[hybrid DFT (HSE06)] Zn-on-Al substitutional defect near the amorphous Al2O3/amorphous InGa3Zn2O8 heterointerface, site in the amorphous Al2O3 film, 0.2 Å off interface 2, CN = 4 (O) (remark: one site in one model; a metastable level; this method missed its lab check): ε(0/-1) − E_VBM, a-InGa3Zn2O8 = 1.38 eV, Ec − E(0/-1), amorphous InGa3Zn2O8 = 1.48 eV, ε(0/-1) − E_VBM, a-Al2O3 = 1.01 eV, Ec − E(0/-1), amorphous Al2O3 = 4.42 eV